compound	space group	case	theory	result
La₂Cu₂Ga	Immm, orthorhombic	(1 0 0) facet, 4.3 Å thin film	HSE06	D(E) averaged from about 0.2 eV below to about 0.2 eV above EF 0.756 states/eV per atom
CoCuAl₃	R3m, rhombohedral	(112̄0) facet, 6.8 Å thin film	HSE06	D(E) averaged from about 0.2 eV below to about 0.2 eV above EF 0.303 states/eV per atom; spin polarization around the Fermi energy 15.70 %; highest spin moment of any atom 1.917 μ_B